DFT results

We ran DFT-HSE06 on Sn on Al's site in rhombohedral LaAlO3 (R-3c) (in its lowest form at each charge) (remark: rough, as the host's stress is far from linear; not checked against measurements) and found that its pressure coefficient of the energy separation from the VBM up to the (+1/-1) level is 33 meV/GPa and its d(EC − ET)/dp, +1/-1 level is -42 meV/GPa.